Computed values

* monoclinic HfO<sub>2</sub> [P2<sub>1</sub>/c, no. 14], Al incorporated on the Hf sublattice next to W incorporated on the Hf sublattice (Al<sub>Hf</sub>–W<sub>Hf</sub>), charge -2, spin 3/2, about C1 symmetry, nucleus: Hf with 7 O at 2.02 to 2.27 Å, 3.36 Å from the atom with the most spin: hybrid DFT (HSE06) (remark: hardly checked against measurements for such a metal; the isotropic part lacks core polarization) Hf-177 isotropic HFCC 7.30 MHz, dipolar ¹⁷⁷Hf hyperfine coupling constant T (A∥ = a<sub>iso</sub> + 2T) -0.24 MHz